Computed values

Eu3Ga8 (space group #71) was studied in r²SCAN, where its bulk modulus B_0 equals 56 GPa.

Within GGA-PBE, hexagonal magnesium boron nitride is found to have a bulk modulus B_0 of 99 GPa.

Eu2CuO4 (space group I4/mmm) was studied in r²SCAN, where its bulk modulus B_0 equals 149 GPa.

AlTiTaO6 (space group P2) was studied in r²SCAN, where its bulk modulus B_0 equals 240 GPa.

Within r²SCAN, GaPtZn (space group #139) is found to have a bulk modulus B_0 of 131 GPa.

Fe2LaO6Pr (space group #26) was studied in r²SCAN+U, where its bulk modulus B_0 equals 178 GPa.

RbLiS (space group P4/nmm) was studied in GGA-PBE, where its bulk modulus B_0 equals 24 GPa.

Within r²SCAN+rVV10, KN4O2Re3 (space group #38) is found to have a bulk modulus B_0 of 108 GPa.